Ca3Pt2Zn4 [C2/m, #12] by DFT (r2SCAN) → colour CIELAB (L*) 81, colour CIELAB (a*) -1, colour CIELAB (b*) 6, colour CIELAB (C*) 6
Ga2Rh3Sc [Cmmm, #65] by DFT (r2SCAN) → colour CIELAB (L*) 73, colour CIELAB (a*) 1, colour CIELAB (b*) 0.00, colour CIELAB (C*) 1